Computed values

Compound	Symmetry	Method	Result
Co4CuGa9Ge2	P2	rev-vdW-DF2	calculated density 7.20 g/cc; signed distance to the hull of all other phases (positive above) 32 meV/atom; DOS at E_F 0.33 per eV per atom
Li4RhIrPd8Ag6In12	F-43m	rev-vdW-DF2	calculated density 9.55 g/cc; signed distance to the hull of all other phases (positive above) 47 meV/atom; DOS at E_F 0.30 per eV per atom
Ge9Se16F4	I-4	r²SCAN+rVV10	calculated density 4.24 g/cc; signed distance to the hull of all other phases (positive above) 28 meV/atom; atomisation energy per atom 3.54 eV/atom
Cd3ZnTe4	P-43m	r²SCAN+rVV10	calculated density 5.77 g/cc; signed distance to the hull of all other phases (positive above) 8 meV/atom; atomisation energy per atom 2.47 eV/atom